rocksalt rubidium bromide, ε_biax = -1% in the (001) plane / PBE+D3(BJ) / computed band gap 4.48 eV; vs expt.: unstrained RbBr (rocksalt, Fm-3m): band gap = 7.4 eV
TaWC2 in R-3m, rhombohedral, uniaxially strained by +1.2% along [1-100] / rev-vdW-DF2 / computed band gap 0.00 eV